GGA-PBEsol predicts that palladium platinum bismuth oxide (PdPtBi₂O₈) (space group P2/m) has a shortest O–X distance (X in the first shell) of 1.965 Å and a longest center-to-vertex distance in the O coordination polyhedron of 2.393 Å.
r²SCAN predicts that Bi₂InO₄F (space group C2/m) has a shortest O–X distance (X in the first shell) of 2.201 Å and a longest center-to-vertex distance in the O coordination polyhedron of 2.499 Å.
HSE06+D3 predicts that SeO2 (space group Pmc21) (+0.75% biaxial strain in the (100) plane) (remark: doubtful: two programs disagree under rev-vdW-DF2) has a shortest O–X distance (X in the first shell) of 1.617 Å.
r²SCAN+D3(BJ) gives C₂₂H₁₄N₂O₂S (space group C2/c) a shortest O–X distance (X in the first shell) of 1.434 Å and a longest center-to-vertex distance in the O coordination polyhedron of 1.434 Å.
r²SCAN gives tantalum molybdenum oxide (Ta₂MoO₈) (space group Cmm2) (shear strain of +6.75% between the [010] and [001] directions) a shortest O–X distance (X in the first shell) of 1.715 Å and a longest center-to-vertex distance in the O coordination polyhedron of 2.225 Å.
HSE06 predicts that yttrium scandium oxide (YScO₄) (space group Cm) has a shortest O–X distance (X in the first shell) of 1.445 Å and a longest center-to-vertex distance in the O coordination polyhedron of 2.279 Å.
r²SCAN gives CaSeO₃ (space group P2₁/c) a shortest O–X distance (X in the first shell) of 1.699 Å and a longest center-to-vertex distance in the O coordination polyhedron of 1.725 Å.
r²SCAN gives yttrium lutetium tantalum oxide (Y₃Lu₃Ta₂O₁₄) (space group C2) a shortest O–X distance (X in the first shell) of 1.924 Å and a longest center-to-vertex distance in the O coordination polyhedron of 2.378 Å.
r²SCAN gives titanium vanadium oxide (Ti₃VO₈) (space group C222) ((100) plane strained biaxially by -2.25%) (remark: doubtful: the cells may be in different spin or electronic states, so their differences needn't come from the stated change) a shortest O–X distance (X in the first shell) of 1.908 Å.
r²SCAN predicts that thallium bismuth oxide (Tl₂BiO₅) (space group C2/c) has a shortest O–X distance (X in the first shell) of 2.167 Å and a longest center-to-vertex distance in the O coordination polyhedron of 2.591 Å.
HSE06 gives N-Nb₂O₅ (space group C2/m) a shortest O–X distance (X in the first shell) of 1.736 Å.
HSE06+D3 predicts that C₁₈H₈N₄O₂ (space group C2/m) has a shortest O–X distance (X in the first shell) of 1.226 Å and a longest center-to-vertex distance in the O coordination polyhedron of 1.226 Å.